Computed values

An O atom (bonded to 1 In, 1 Ga and 1 Zn; 3.66 Å from the defect) at interstitial H (charge +1; as a hydroxyl; nearest metals Zn at 2.3 Å, In at 2.6 Å, Ga at 2.6 Å, Zn at 2.7 Å and In at 3.0 Å) in a-InGaZnO₄ (cooling rate 270 K/ps) was studied in r2SCAN meta-GGA (remark: such values missed their lab check; a learned potential made the glass), where its oxygen-17 quadrupolar coupling C_Q equals 5.35 MHz and its asymmetry ηQ of the quadrupole coupling tensor equals 0.32.